First-principles data

Pd3 Pt1 S4 Se4 (P1̄, No. 2) was studied in GGA-PBEsol, where its ρ_calc equals 6.424 g/cm^3, its mean NN distance equals 2.280 angstrom, its unit-cell parameter a equals 5.570 angstrom, its lattice constant b equals 5.650 angstrom, its lattice constant c equals 7.873 angstrom and its mean separation ⟨d⟩ between palladium and its 4 closest neighbors equals 2.375 angstrom.
C6 Hf1 Si3 Ti2 (P31m, No. 157) was studied in GGA-PBE, where its ρ_calc equals 4.865 g/cm^3, its mean NN distance equals 1.936 angstrom, its unit-cell parameter a equals 5.695 angstrom, its lattice constant c equals 5.232 angstrom, its mean separation ⟨d⟩ between hafnium and its 4 closest neighbors equals 2.142 angstrom and its mean separation ⟨d⟩ between titanium and its 4 closest neighbors equals 2.009 angstrom.
Within GGA-PBE, ordered Ba₁.₅Ca₀.₅ZnN₂ (Amm2, No. 38) is found to have a ρ_calc of 4.936 g/cm^3, a mean NN distance of 2.120 angstrom, a unit-cell parameter a of 5.763 angstrom, a lattice constant b of 5.806 angstrom, a lattice constant c of 12.85 angstrom and a mean separation ⟨d⟩ between calcium and its 5 closest neighbors of 2.791 angstrom.
Within GGA-PBE, ordered PtGe₀.₂₅Si₀.₇₅ (Pm, No. 6) is found to have a ρ_calc of 12.34 g/cm^3, a mean NN distance of 2.445 angstrom, a unit-cell parameter a of 5.711 angstrom, a lattice constant b of 3.660 angstrom, a lattice constant c of 6.034 angstrom and an interaxial angle β in the conventional cell of 90.21 °.
O7 Sc2 Ti2 (C2/m, No. 12) was studied in GGA-PBEsol, where its ρ_calc equals 3.454 g/cm^3, its mean NN distance equals 1.871 angstrom, its unit-cell parameter a equals 6.344 angstrom, its lattice constant b equals 8.876 angstrom, its lattice constant c equals 5.164 angstrom and its interaxial angle β in the conventional cell equals 100.2 °.
Th3Co3Sn2Pb (Amm2) was studied in r²SCAN, where its ρ_calc equals 11.38 g/cm^3, its mean NN distance equals 2.797 angstrom, its unit-cell parameter a equals 4.049 angstrom, its lattice constant b equals 12.73 angstrom, its lattice constant c equals 7.458 angstrom and its mean separation ⟨d⟩ between tin and its 12 closest neighbors equals 3.092 angstrom.
O4 Sn1 Zr1 (I4₁/a, No. 88) was studied in GGA-PBE, where its ρ_calc equals 6.436 g/cm^3, its mean NN distance equals 2.027 angstrom, its unit-cell parameter a equals 5.129 angstrom, its lattice constant c equals 10.75 angstrom, its mean separation ⟨d⟩ between tin and its 4 closest neighbors equals 2.004 angstrom and its mean separation ⟨d⟩ between zirconium and its 4 closest neighbors equals 2.141 angstrom.
Mo2CrWB16 (P-1) was studied in GGA-PBEsol, where its ρ_calc equals 6.114 g/cm^3, its mean NN distance equals 1.847 angstrom, its unit-cell parameter a equals 4.033 angstrom, its lattice constant b equals 5.773 angstrom, its lattice constant c equals 8.020 angstrom and its mean separation ⟨d⟩ between chromium and its 12 closest neighbors equals 2.211 angstrom.
Within GGA-PBE, Mg2 O5 Si1 Zn1 (Cmme, No. 67) is found to have a ρ_calc of 3.788 g/cm^3, a mean NN distance of 1.817 angstrom, a unit-cell parameter a of 9.095 angstrom, a lattice constant b of 9.256 angstrom, a lattice constant c of 4.625 angstrom and a mean separation ⟨d⟩ between zinc and its 5 closest neighbors of 2.181 angstrom.
C3 Ge1 Si6 Sn2 (Cm, No. 8) was studied in r²SCAN, where its ρ_calc equals 4.093 g/cm^3, its mean NN distance equals 2.073 angstrom, its unit-cell parameter a equals 18.34 angstrom, its lattice constant b equals 3.606 angstrom, its lattice constant c equals 6.601 angstrom and its interaxial angle β in the conventional cell equals 107.0 °.
ordered In₀.₇₅Ga₀.₂₅As₀.₅Sb₀.₅ (Fmm2, No. 42) was studied in GGA-PBE, where its ρ_calc equals 5.351 g/cm^3, its mean NN distance equals 2.641 angstrom, its unit-cell parameter a equals 8.889 angstrom, its lattice constant b equals 8.939 angstrom, its lattice constant c equals 12.62 angstrom and its mean separation ⟨d⟩ between indium and its 4 closest neighbors equals 2.774 angstrom.
Within GGA-PBE, Ga2AlInO6 (R3) is found to have a ρ_calc of 6.042 g/cm^3, a mean NN distance of 1.950 angstrom, a mean separation ⟨d⟩ between aluminum and its 6 closest neighbors of 1.959 angstrom and a mean separation ⟨d⟩ between indium and its 6 closest neighbors of 2.196 angstrom.
S4 Ta1 Zr1 (P3̄m1, No. 164) was studied in PBE+D3(BJ), where its ρ_calc equals 5.525 g/cm^3, its mean NN distance equals 2.510 angstrom, its unit-cell parameter a equals 3.480 angstrom, its lattice constant c equals 45.89 angstrom and its mean separation ⟨d⟩ between tantalum and its 6 closest neighbors equals 2.494 angstrom.
Al1 Hf2 Ru3 (P3̄m1, No. 164) was studied in GGA-PBEsol, where its ρ_calc equals 12.38 g/cm^3, its mean NN distance equals 2.649 angstrom, its unit-cell parameter a equals 4.455 angstrom, its lattice constant c equals 5.364 angstrom, its mean separation ⟨d⟩ between hafnium and its 8 closest neighbors equals 2.711 angstrom and its mean separation ⟨d⟩ between aluminum and its 8 closest neighbors equals 2.718 angstrom.
In3W (Fm-3m) was studied in GGA-PBE, where its ρ_calc equals 10.10 g/cm^3, its mean NN distance equals 3.044 angstrom, its unit-cell parameter a equals 7.029 angstrom, its mean separation ⟨d⟩ between tungsten and its 8 closest neighbors equals 3.044 angstrom and its mean separation ⟨d⟩ between indium and its 8 closest neighbors equals 3.044 angstrom.
B1 C2 Hg3 Ru9 (P3̄m1, No. 164) was studied in GGA-PBE, where its ρ_calc equals 12.23 g/cm^3, its mean NN distance equals 2.220 angstrom, its unit-cell parameter a equals 5.827 angstrom, its lattice constant c equals 7.139 angstrom, its mean separation ⟨d⟩ between carbon and its 6 closest neighbors equals 2.046 angstrom and its mean separation ⟨d⟩ between boron and its 6 closest neighbors equals 2.090 angstrom.